## ThRu2Ge2 (I4/mmm), (105) surface
r²SCAN results
vacuum work function: 3.71 eV

## hexagonal ZrRh3Ge2 (zirconium rhodium germanide) (#194), (0001) surface
r²SCAN results
vacuum work function: 4.75 eV

## hexagonal Zr5CuPb3 intermetallic (#193), (11-22) surface
r²SCAN results
vacuum work function: 3.80 eV

## Pd3CuGa (Cmcm), (151) surface
r²SCAN results
vacuum work function: 4.82 eV